Calculated properties

With HSE, we obtain for RaLu2O4 in Cmcm a computed band gap of 4.43 eV.
Calculations on TiCuAs in P4/nmm with r²SCAN yield a formation energy of -0.59 eV per atom.
With r²SCAN, we obtain for LaGaAl₃ in I4mm a volume of 20.7 Å³ per atom.
Calculations on ZnCoMoCl7 in Cmc21 with GGA-PBE yield a density of 2.80 g/cm³, an energy above competing phases of 46 meV/atom and a cohesive energy of 3.12 eV/atom.